DFT results

Calculations on a neutral Zn vacancy in ZnTa2N4 (space group Fd-3m) (28-atom cell, from the pure elements) with r²SCAN yield an E_f of 5.10 eV.

With r²SCAN, we obtain for the neutral N vacancy (Vac_N) in trigonal TiVN (space group P3m1) (27-atom host supercell, chemical potentials taken from the elemental phases) an E_f of 4.32 eV.

Calculations on a neutral Al-on-Sc antisite in ScAl2P3 (space group P-6m2) (24-atom cell, from the pure elements) with r²SCAN yield an E_f of 3.15 eV.

With HSE, we obtain for the neutral Te vacancy (V_Te) (site 2 of 2) in tetragonal In4BiTe3 (space group I4/mmm) (32-atom host supercell, chemical potentials taken from the elemental phases) (remark: doubtful: it includes the strain energy of another functional's geometry) an E_f of 1.56 eV.

Calculations on the neutral Ta vacancy (V_Ta) in orthorhombic Zr3TaSi2 (space group Fmm2) (36-atom host supercell, chemical potentials taken from the elemental phases) with LDA (remark: doubtful: it includes the strain energy of another functional's geometry) yield an E_f of 3.81 eV.

With HSE, we obtain for the neutral Al vacancy (V_Al) (14-fold site) in tetragonal RuNi4Al5 (space group P4/m) (30-atom host supercell, chemical potentials taken from the elemental phases) (remark: doubtful: it includes the strain energy of another functional's geometry) an E_f of 3.19 eV.

Calculations on the neutral Se vacancy (V_Se) (next to 6 In) in trigonal In5GaTe4Se2 (space group P3m1) (36-atom host supercell, chemical potentials taken from the elemental phases) with r²SCAN yield an E_f of 1.41 eV.

With SCAN+rVV10, we obtain for the neutral Hf vacancy (V_Hf) (next to 6 Hf, 4 Ir and 4 Zn) in orthorhombic Hf4IrZn3 (space group Pmmm) (32-atom host supercell, chemical potentials taken from the elemental phases) (remark: doubtful: it includes the strain energy of another functional's geometry) an E_f of 1.65 eV.

Calculations on a neutral N self-interstitial (N_i) in monoclinic In3Ga2N5 (space group Cm) (30-atom host supercell, chemical potentials taken from the elemental phases) with LDA (remark: doubtful: it includes the strain energy of another functional's geometry) yield an E_f of 2.44 eV.

Calculations on the neutral In vacancy (V_In) (site 2 of 2) in tetragonal CaIn6Sn (space group P4/mmm) (32-atom host supercell, chemical potentials taken from the elemental phases) with TM (remark: doubtful: it includes the strain energy of another functional's geometry) yield an E_f of 0.97 eV.

Calculations on a neutral C vacancy (next to 2 Ti and 4 V) in TiVC (space group I-4m2) (30-atom cell, from the pure elements) with r²SCAN yield an E_f of 2.64 eV.

With r²SCAN, we obtain for the neutral Cu vacancy (V_Cu) in tetragonal LaCu4P3 (space group P4/mmm) (32-atom host supercell, chemical potentials taken from the elemental phases) an E_f of 0.83 eV.

With SG4, we obtain for a neutral Pt self-interstitial (Pt_i) in rhombohedral Ba6IrPtAu2 (space group R3) (30-atom host supercell, chemical potentials taken from the elemental phases) (remark: doubtful: it includes the strain energy of another functional's geometry) an E_f of -0.66 eV.

With MACE-MPA-0 (machine-learned potential), we obtain for the neutral Cu vacancy (V_Cu) (11-fold site) in trigonal Cu3In2 (space group P-3m1) (45-atom supercell, Cu-rich conditions) an E_f of 0.23 eV.

Calculations on the neutral Sr vacancy (V_Sr) in monoclinic SrScCuTe3 (space group P2_1/m) (24-atom host supercell, chemical potentials taken from the elemental phases) with SevenNet-0 (machine-learned potential) yield an E_f of 3.42 eV.

With GGA-PBEsol, we obtain for neutral antisite Ni on the Cu sublattice (Ni_Cu) in tetragonal TiNi2Cu (space group P4/mmm) (32-atom host supercell, chemical potentials taken from the elemental phases) an E_f of -0.11 eV.

Calculations on a neutral Sn-on-Se antisite (next to 1 In and 5 Sn) in InSn3Se4 (space group P4/mmm) (32-atom cell, from the pure elements) with optPBE-vdW (remark: doubtful: it includes the strain energy of another functional's geometry) yield an E_f of 1.82 eV.

Calculations on the neutral Mg vacancy (V_Mg) (next to 1 Bi, 10 Mg and 1 Nb) in hexagonal Mg14NbBi (space group P-6m2) (48-atom host supercell, chemical potentials taken from the elemental phases) with PET-OMat-S (machine-learned potential) yield an E_f of 0.99 eV.

With OFR2, we obtain for a neutral N vacancy (site 7 of 8) in In3GaAl4N8 (space group P3m1) (48-atom cell, from the pure elements) (remark: doubtful: it includes the strain energy of another functional's geometry) an E_f of 1.85 eV.

Calculations on a neutral Ti self-interstitial (Ti_i) in monoclinic Ti3SiO8 (space group Cm) (36-atom host supercell, chemical potentials taken from the elemental phases) with vdW-DF-cx (remark: doubtful: it includes the strain energy of another functional's geometry) yield an E_f of -0.54 eV.

Calculations on a neutral Au-on-Ni antisite in Ni4AuGa3 (space group P4/mmm) (32-atom cell, from the pure elements) with r²SCAN+rVV10 yield an E_f of 1.14 eV.

Calculations on the neutral S vacancy (V_S) (site 2 of 2) in tetragonal BaSrCu2S2F2 (space group P4mm) (32-atom host supercell, chemical potentials taken from the elemental phases) with SevenNet-l3i5 (machine-learned potential) yield an E_f of 3.24 eV.

Calculations on a neutral In vacancy (10-fold site) in In10Sn4Bi (space group I4/m) (30-atom cell, from the pure elements) with r²SCAN (remark: doubtful) yield an E_f of -0.08 eV.

Calculations on a neutral Rh self-interstitial (Rh_i) in trigonal SrRhCoO6 (space group P312) (27-atom host supercell, chemical potentials taken from the elemental phases) with optB88-vdW (remark: doubtful: it includes the strain energy of another functional's geometry) yield an E_f of -2.04 eV.

With r²SCAN, we obtain for neutral antisite Zr on the Mg sublattice (Zr_Mg) (next to 10 Mg and 2 Zr) in hexagonal CaMg14Zr (space group P-6m2) (32-atom host supercell, chemical potentials taken from the elemental phases) an E_f of 0.45 eV.

Calculations on the neutral Pt vacancy (V_Pt) in monoclinic LaPtGe2 (space group P2_1/m) (32-atom host supercell, chemical potentials taken from the elemental phases) with HSE (remark: doubtful: it includes the strain energy of another functional's geometry) yield an E_f of 2.84 eV.

Calculations on the neutral As vacancy (V_As) in orthorhombic Na3AlAs2 (space group Ibam) (48-atom host supercell, chemical potentials taken from the elemental phases) with r²SCAN+D3(BJ)-ATM yield an E_f of 3.24 eV.

Calculations on the neutral Au vacancy (V_Au) in tetragonal Ni2AuGa (space group P4/mmm) (32-atom host supercell, chemical potentials taken from the elemental phases) with GGA-PBEsol yield an E_f of 1.75 eV.

With GGA-PBEsol, we obtain for the neutral Ag vacancy (V_Ag) in rhombohedral AgSb3 (space group R-3m) (52-atom supercell, Sb-rich conditions) an E_f of 0.76 eV.

With MACE-MPA-0+D3(BJ) (machine-learned potential), we obtain for a neutral H interstitial defect (H_i) in monoclinic SrY2Te4 (space group P2/m) (28-atom host supercell, chemical potentials taken from the elemental phases) an E_f of 0.63 eV.

With OFR2, we obtain for neutral antisite W on the Mn sublattice (W_Mn) in cubic WMn2 (space group Fd-3m) (24-atom supercell, W-rich conditions) (remark: doubtful: it includes the strain energy of another functional's geometry) an E_f of 1.05 eV.

Calculations on the neutral Cr vacancy (V_Cr) in monoclinic YCrO4F (space group C2/m) (28-atom host supercell, chemical potentials taken from the elemental phases) with GGA-PBEsol yield an E_f of 9.73 eV.